Simulation summary

Zr2Ta2SiGe (Imma) was studied in HSE06, where its B<sub>0</sub> equals 166 GPa.
Within HSE06, TiPdNiGa (F-43m) is found to have a B<sub>0</sub> of 176 GPa.